DFT results

We ran r2SCAN on the W(4f) photoemission peak of intermetallic WNi4 (No. 87) (reference: tungsten, in space group 229) and found that its electron binding energy with the Fermi level taken as zero is 31.43 eV, its binding energy shift ΔE_B is 0.03 eV, its ΔBE (initial-state contribution) is 0.20 eV and its core-level shift due to final-state effects is -0.18 eV. We ran r2SCAN on the O(1s) photoemission peak of barium iridium oxide (BaIr2O6) (No. 162) (reference: IrO2, in space group 136) and found that its electron binding energy with the Fermi level taken as zero is 529.10 eV, its binding energy shift ΔE_B is -0.90 eV, its ΔBE (initial-state contribution) is -0.82 eV and its core-level shift due to final-state effects is -0.07 eV.